DFT results

With r2SCAN, we obtain for an extra H atom in amorphous Ta50C25N25 (mean over cells) (remark: not checked against measurements; a cell of the glass isn't fully settled; a learned potential made the glass) a zero-point correction to the solution energy at the most stable site (from H2 gas) of 0.06 eV.

With r2SCAN, we obtain for a single O atom inserted into amorphous Ti₄₂C₁₇N₄₁ (averaged over structural models) (remark: not checked against measurements; a most stable site has a host atom moved to another place, and a lower one may have been missed; a cell of the glass isn't fully settled; a learned potential made the glass) a zero-point correction to the solution energy at the most stable site (from triplet O2 gas) of 0.03 eV.